{"compound": "vacancy-compensated Fe-doped Pca2₁ ZrO2, Fe on 6.25% of cation sites and vacancies on 1.56% of O sites", "system": "stress-free, single Zr30Fe2O63 special quasirandom structure, collective polarization reversal through the Pbcm intermediate with oxygen crossing the cation planes", "method": "r2SCAN+rVV10", "remark": "not checked against measurements", "ferroelectric switching barrier [meV per formula unit]": 116.1, "energy difference between the reversed and initial states at fixed dopant positions [meV per formula unit]": 5.6, "½ΔP on switching, c-axis component [μC cm⁻²]": 67.8}
{"compound": "polar orthorhombic (Pca21) ZrO2 with Ga on 6.25% of the cation sites and Nb on 6.25% of the cation sites", "system": "stress-free, one quasi-random Zr28Ga2Nb2O64 cell, lowest unconstrained path found for polarization reversal in 32 formula units", "method": "r2SCAN+rVV10", "remark": "not checked against measurements", "ferroelectric switching barrier [meV per formula unit]": 15.9}
{"compound": "calcium- and hafnium-codoped wurtzite Al0.75Sc0.25N, with 2.08% and 2.08% of cation sites occupied, respectively", "system": "zero stress, one Al34Sc12HfCaN48 SQS supercell, best unconstrained minimum-energy path found for switching 48 f.u.", "method": "PBEsol", "remark": "not checked against measurements", "ferroelectric switching barrier [meV per formula unit]": 70.8}
{"compound": "polar orthorhombic (Pca21) Hf0.5Zr0.5O2 with Mg on 6.25% of the cation sites and compensating vacancies on 3.12% of the O sites", "system": "stress-free, one quasi-random Hf15Zr15Mg2O62 cell, uniform polarization reversal with the polar and spacer layers swapping roles", "method": "r²SCAN", "remark": "not checked against measurements", "ferroelectric switching barrier [meV per formula unit]": 51.2, "energy difference between the reversed and initial states at fixed dopant positions [meV per formula unit]": 36.8, "½ΔP on switching, c-axis component [μC cm⁻²]": 43.5}
{"compound": "scandium-doped wurtzite GaN (12.5% of cation sites)", "system": "0 GPa, one Ga42Sc6N48 quasirandom supercell, spatially uniform +P to −P switching through P6_3/mmc", "method": "LDA", "remark": "not checked against measurements", "ferroelectric switching barrier [meV per formula unit]": 363.3, "energy difference between the reversed and initial states at fixed dopant positions [meV per formula unit]": 0.7}
{"compound": "wurtzite Al0.67Sc0.33N with B on 16.7% of the cation sites", "system": "(0001) film at -2% biaxial strain, one quasi-random Al24Sc16B8N48 cell, lowest unconstrained path found for polarization reversal in 48 formula units", "method": "LDA", "remark": "not checked against measurements", "ferroelectric switching barrier [meV per formula unit]": 53.2}
{"compound": "Y-doped, O-deficient Pca2_1 ZrO2 with Y on 6.25% of cation sites and O vacancies on 1.56% (charge-compensating) plus 3.12% (uncompensated) of the O sites", "system": "zero stress, one Zr30Y2O61 SQS supercell, best unconstrained minimum-energy path found for switching 32 f.u.", "method": "r2SCAN+rVV10", "remark": "not checked against measurements; the saddle is unconfirmed; a path that begins at a vacancy wasn't tried", "ferroelectric switching barrier [meV per formula unit]": 43.5}
{"compound": "germanium-doped ZrO2 in the polar Pca2_1 phase, Ge on 6.25% of cation sites", "system": "film orientation (001), biaxial strain +2%, one Zr30Ge2O64 SQS, switching path: uniform, via Pbcm, oxygen through the cation planes", "method": "r2SCAN+rVV10", "remark": "not checked against measurements", "ferroelectric switching barrier [meV per formula unit]": 186.6, "energy difference between the reversed and initial states at fixed dopant positions [meV per formula unit]": 0.2, "½ΔP on switching, c-axis component [μC cm⁻²]": 80.9}
{"compound": "Pca2₁ ZrO2 with Si on 6.25% of cation sites, the dopants filling neighbouring cation planes one after another along b", "system": "shift-across path via Pbcm (O crosses the cation planes), homogeneous reversal, Zr30Si2O64 cell, zero stress", "method": "LDA", "remark": "not checked against measurements", "ferroelectric switching barrier [meV per formula unit]": 186.5, "energy difference between the reversed and initial states at fixed dopant positions [meV per formula unit]": 0.1, "½ΔP on switching, c-axis component [μC cm⁻²]": 79.3}
{"compound": "vacancy-compensated Sr-doped Pca2₁ HfO2, Sr on 3.12% of cation sites and vacancies on 1.56% of O sites", "system": "film orientation (001), biaxial strain 0%, one Hf31SrO63 SQS, switching path: uniform, via Pbcm, oxygen through the cation planes", "method": "PBEsol", "remark": "not checked against measurements", "ferroelectric switching barrier [meV per formula unit]": 163.6, "energy difference between the reversed and initial states at fixed dopant positions [meV per formula unit]": -0.1, "½ΔP on switching, c-axis component [μC cm⁻²]": 65.7}
{"compound": "vacancy-compensated Sc-doped Pca2₁ Hf0.5Zr0.5O2, Sc on 6.25% of cation sites and vacancies on 1.56% of O sites", "system": "stress-free, single Hf15Zr15Sc2O63 special quasirandom structure, collective polarization reversal through the Pbcm intermediate with oxygen crossing the cation planes", "method": "HSE06 on r2SCAN+rVV10 geometries", "remark": "not checked against measurements", "ferroelectric switching barrier [meV per formula unit]": 177.7}
{"compound": "Lu- and Ta-codoped o-HfO2 (Pca2₁), Lu at 3.12% and Ta at 3.12% of the cation sublattice", "system": "zero stress, one Hf30LuTaO64 SQS supercell, best unconstrained minimum-energy path found for switching 32 f.u.", "method": "r²SCAN", "remark": "not checked against measurements", "ferroelectric switching barrier [meV per formula unit]": 63.7}
{"compound": "polar orthorhombic (Pca21) Hf0.5Zr0.5O2 with Al on 6.25% of the cation sites and compensating vacancies on 1.56% of the O sites", "system": "stress-free, one quasi-random Hf15Zr15Al2O63 cell, uniform polarization reversal through the tetragonal structure", "method": "HSE06 on r2SCAN+rVV10 geometries", "remark": "not checked against measurements; the tetragonal structure is distorted", "ferroelectric switching barrier [meV per formula unit]": 44.7}
{"compound": "La- and Ta-codoped o-ZrO2 (Pca2₁), La at 3.12% and Ta at 3.12% of the cation sublattice", "system": "zero pressure, single Zr30LaTaO64 SQS realization, uniform (no nucleation or domain walls) switching through the tetragonal phase", "method": "r2SCAN+rVV10", "remark": "not checked against measurements", "ferroelectric switching barrier [meV per formula unit]": 38.2, "energy difference between the reversed and initial states at fixed dopant positions [meV per formula unit]": -4.2, "½ΔP on switching, c-axis component [μC cm⁻²]": 52.5}
{"compound": "polar orthorhombic (Pca21) ZrO2 with Ca on 3.12% of the cation sites, compensating vacancies on 1.56% of the O sites and uncompensated vacancies on 1.56% of the O sites", "system": "stress-free, one quasi-random Zr31CaO62 cell, uniform polarization reversal with the polar and spacer layers swapping roles", "method": "PBEsol", "remark": "not checked against measurements", "ferroelectric switching barrier [meV per formula unit]": 37.6, "energy difference between the reversed and initial states at fixed dopant positions [meV per formula unit]": 17.1, "½ΔP on switching, c-axis component [μC cm⁻²]": 53.4}
{"compound": "polar orthorhombic (Pca21) HfO2 with Lu on 12.5% of the cation sites and compensating vacancies on 3.12% of the O sites", "system": "stress-free, one quasi-random Hf28Lu4O62 cell, lowest unconstrained path found for polarization reversal in 32 formula units", "method": "r²SCAN", "remark": "not checked against measurements", "ferroelectric switching barrier [meV per formula unit]": 34.5}
{"compound": "polar orthorhombic Hf0.5Zr0.5O2 (space group Pca2₁)", "system": "(111) film, biaxial strain ε = +1%, one Hf16Zr16O64 quasirandom cell, lowest-lying unconstrained +P to −P path found, 32 f.u.", "method": "LDA", "remark": "not checked against measurements", "ferroelectric switching barrier [meV per formula unit]": 54.5}
{"compound": "vacancy-compensated Ca-doped Pca2₁ ZrO2, Ca on 3.12% of cation sites and vacancies on 1.56% of O sites", "system": "(111) film, biaxial strain ε = +2%, one Zr31CaO63 quasirandom cell, lowest-lying unconstrained +P to −P path found, 32 f.u.", "method": "r²SCAN", "remark": "not checked against measurements", "ferroelectric switching barrier [meV per formula unit]": 13.6}
{"compound": "wurtzite AlN with Sc on 33.3% of the cation sites", "system": "(0001) film at +1% biaxial strain, one quasi-random Al32Sc16N48 cell, uniform polarization reversal through the layered hexagonal structure", "method": "LDA", "remark": "not checked against measurements", "ferroelectric switching barrier [meV per formula unit]": 116.9, "energy difference between the reversed and initial states at fixed dopant positions [meV per formula unit]": 1.4}
{"compound": "wurtzite Ga0.75Sc0.25N with O on 6.25% of the anion sites and compensating vacancies on 2.08% of the cation sites", "system": "stress-free, one quasi-random Ga35Sc12N45O3 cell, lowest unconstrained path found for polarization reversal in 48 formula units", "method": "LDA", "remark": "not checked against measurements", "ferroelectric switching barrier [meV per formula unit]": 92.7}
{"compound": "Ga- and Ta-codoped o-Hf0.5Zr0.5O2 (Pca2₁), Ga at 3.12% and Ta at 3.12% of the cation sublattice", "system": "stress-free, single Hf15Zr15GaTaO64 special quasirandom structure, collective polarization reversal through the Pbcm intermediate with oxygen crossing the cation planes", "method": "HSE06 on r2SCAN+rVV10 geometries", "remark": "not checked against measurements", "ferroelectric switching barrier [meV per formula unit]": 178.1}
{"compound": "wurtzite GaN with In on 8.33% of the cation sites", "system": "stress-free, one quasi-random Ga44In4N48 cell, lowest unconstrained path found for polarization reversal in 48 formula units", "method": "LDA", "remark": "not checked against measurements", "ferroelectric switching barrier [meV per formula unit]": 119.6}
{"compound": "silicon-doped HfO2 in the polar Pca2_1 phase, Si on 6.25% of cation sites", "system": "film orientation (001), biaxial strain -3%, one Hf30Si2O64 SQS, switching path: uniform, via Pbcm, oxygen through the cation planes", "method": "r2SCAN+rVV10", "remark": "not checked against measurements", "ferroelectric switching barrier [meV per formula unit]": 143.3, "energy difference between the reversed and initial states at fixed dopant positions [meV per formula unit]": 0.3, "½ΔP on switching, c-axis component [μC cm⁻²]": 73.2}
{"compound": "Lu- and Ta-codoped o-ZrO2 (Pca2₁), Lu at 12.5% and Ta at 12.5% of the cation sublattice", "system": "stress-free, single Zr24Lu4Ta4O64 special quasirandom structure, collective polarization reversal through the Pbcm intermediate with oxygen crossing the cation planes", "method": "LDA", "remark": "not checked against measurements", "ferroelectric switching barrier [meV per formula unit]": 132.8, "energy difference between the reversed and initial states at fixed dopant positions [meV per formula unit]": -0.5, "½ΔP on switching, c-axis component [μC cm⁻²]": 66.1}